DFT results

HfAl (Cmcm), Hf_Al antisite paired with an Al interstitial, lowest such form found by PBEsol + dilute-defect thermodynamics with r2SCAN vibrations (remark: not checked against measurements) => log10 c_eq (per lattice site) at 400 °C, stoichiometric composition -26.4, log10 c_eq (per lattice site) at 400 °C, Al-rich by 0.2 at.% -29.2, log10 c_eq (per lattice site) at 400 °C, Hf-rich by 0.2 at.% -23.5
metallic rhodium (Fm-3m), rhodium vacancy (V_{Rh}) by r2SCAN + dilute-defect thermodynamics with r2SCAN vibrations (remark: this method missed its lab check on diffusion in compounds, but not in pure metals) => log10 of the equilibrium defect site fraction at 400 °C (per lattice site) -12.5
trimolybdenum silicide (Pm-3n), molybdenum vacancy (V_{Mo}) by PBEsol + dilute-defect thermodynamics with r2SCAN vibrations (remark: the same calculation in r2SCAN missed its lab check on diffusion in compounds) => log10 c_eq (per lattice site) at 400 °C, stoichiometric composition -15.2, log10 c_eq (per lattice site) at 400 °C, Mo-rich by 0.2 at.% -17.5, log10 c_eq (per lattice site) at 400 °C, Si-rich by 0.2 at.% -12.9
calcium disilicide (R-3m), silicon vacancy (V_{Si}), site of multiplicity 6 and symmetry 3m, lowest such form found by RPBE + dilute-defect thermodynamics with r2SCAN vibrations (remark: the same calculation in r2SCAN missed its lab check on diffusion in compounds) => log10 c_eq (per lattice site) at 400 °C, stoichiometric composition -5.3, log10 c_eq (per lattice site) at 400 °C, Ca-rich by 0.2 at.% -2.2, log10 c_eq (per lattice site) at 400 °C, Si-rich by 0.2 at.% -6.9
Os2Al3 (I4/mmm), osmium vacancy (V_{Os}) by PBEsol + dilute-defect thermodynamics with r2SCAN vibrations (remark: the same calculation in r2SCAN missed its lab check on diffusion in compounds; uses lower magnetic states in which it wasn't relaxed) => log10 c_eq (per lattice site) at 400 °C, stoichiometric composition -13.7, log10 c_eq (per lattice site) at 400 °C, Al-rich by 0.2 at.% -8.7, log10 c_eq (per lattice site) at 400 °C, Os-rich by 0.2 at.% -18.7
Al5W (P6_322), aluminum-on-tungsten antisite defect (Al_{W}) by PBEsol + dilute-defect thermodynamics with r2SCAN vibrations (remark: not checked against measurements) => log10 c_eq (per lattice site) at 400 °C, stoichiometric composition -10.4, log10 c_eq (per lattice site) at 400 °C, Al-rich by 0.2 at.% -2.7, log10 c_eq (per lattice site) at 400 °C, W-rich by 0.2 at.% -18.5
Al3Ta (I4/mmm), Ta on Al's site paired with interstitial Al, lowest such form found, D022 structure by r2SCAN + dilute-defect thermodynamics with r2SCAN vibrations (remark: not checked against measurements) => log10 c_eq (per lattice site) at 400 °C, stoichiometric composition -41.3, log10 c_eq (per lattice site) at 400 °C, Al-rich by 0.2 at.% -48.7, log10 c_eq (per lattice site) at 400 °C, Ta-rich by 0.2 at.% -35.7
Al2Sc (Fd-3m), interstitial Sc, Sc-Sc dumbbell on Sc's site, oriented about ⟨1-10⟩ by r2SCAN + dilute-defect thermodynamics with r2SCAN vibrations (remark: not checked against measurements) => log10 c_eq (per lattice site) at 400 °C, stoichiometric composition -37.1, log10 c_eq (per lattice site) at 400 °C, Al-rich by 0.2 at.% -42.5, log10 c_eq (per lattice site) at 400 °C, Sc-rich by 0.2 at.% -31.6
Zr4Al3 (P6/mmm), zirconium-on-aluminum antisite defect (Zr_{Al}) by PBEsol + dilute-defect thermodynamics with r2SCAN vibrations (remark: not checked against measurements) => log10 c_eq (per lattice site) at 400 °C, stoichiometric composition -9.6, log10 c_eq (per lattice site) at 400 °C, Al-rich by 0.2 at.% -16.5, log10 c_eq (per lattice site) at 400 °C, Zr-rich by 0.2 at.% -2.7
rhodium monosilicide (P2_13), native rhodium interstitial (Rh_{i}), in an open site, not as a dumbbell, lowest such form found by PBEsol + dilute-defect thermodynamics with r2SCAN vibrations (remark: not checked against measurements) => log10 c_eq (per lattice site) at 400 °C, stoichiometric composition -28.3, log10 c_eq (per lattice site) at 400 °C, Rh-rich by 0.2 at.% -23.0, log10 c_eq (per lattice site) at 400 °C, Si-rich by 0.2 at.% -35.1
cobalt monosilicide (P2_13), cobalt vacancy (V_{Co}) by RPBE + dilute-defect thermodynamics with r2SCAN vibrations (remark: the same calculation in r2SCAN missed its lab check on diffusion in compounds; the vibrations' electronic state is unsure) => log10 c_eq (per lattice site) at 400 °C, stoichiometric composition -8.0, log10 c_eq (per lattice site) at 400 °C, Co-rich by 0.2 at.% -10.8, log10 c_eq (per lattice site) at 400 °C, Si-rich by 0.2 at.% -2.4
pentatungsten trisilicide (I4/mcm), tungsten-on-silicon antisite defect (W_{Si}), site of multiplicity 4 and symmetry 422 by r2SCAN + dilute-defect thermodynamics with r2SCAN vibrations (remark: not checked against measurements) => log10 c_eq (per lattice site) at 400 °C, stoichiometric composition -13.2, log10 c_eq (per lattice site) at 400 °C, Si-rich by 0.2 at.% -19.4, log10 c_eq (per lattice site) at 400 °C, W-rich by 0.2 at.% -10.9
Al4Ca (I4/mmm), calcium-on-aluminum antisite defect (Ca_{Al}), site of multiplicity 4 and symmetry -4m2 by r2SCAN + dilute-defect thermodynamics with r2SCAN vibrations (remark: not checked against measurements) => log10 c_eq (per lattice site) at 400 °C, stoichiometric composition -19.1, log10 c_eq (per lattice site) at 400 °C, Al-rich by 0.2 at.% -23.3, log10 c_eq (per lattice site) at 400 °C, Ca-rich by 0.2 at.% -2.8
PtAl (P2_13), aluminum vacancy (V_{Al}) by PBEsol + dilute-defect thermodynamics with r2SCAN vibrations (remark: the same calculation in r2SCAN missed its lab check on diffusion in compounds) => log10 c_eq (per lattice site) at 400 °C, stoichiometric composition -13.4, log10 c_eq (per lattice site) at 400 °C, Al-rich by 0.2 at.% -19.6, log10 c_eq (per lattice site) at 400 °C, Pt-rich by 0.2 at.% -9.1
scandium trialuminide (Pm-3m), aluminum-on-scandium antisite defect (Al_{Sc}) by RPBE + dilute-defect thermodynamics with r2SCAN vibrations (remark: not checked against measurements) => log10 c_eq (per lattice site) at 400 °C, stoichiometric composition -10.9, log10 c_eq (per lattice site) at 400 °C, Al-rich by 0.2 at.% -3.3, log10 c_eq (per lattice site) at 400 °C, Sc-rich by 0.2 at.% -18.2
RhAl (Pm-3m), Al vacancy by PBEsol + dilute-defect thermodynamics with r2SCAN vibrations (remark: the same calculation in r2SCAN missed its lab check on diffusion in compounds) => log10 c_eq (per lattice site) at 400 °C, stoichiometric composition -8.4, log10 c_eq (per lattice site) at 400 °C, Al-rich by 0.2 at.% -14.4, log10 c_eq (per lattice site) at 400 °C, Rh-rich by 0.2 at.% -2.5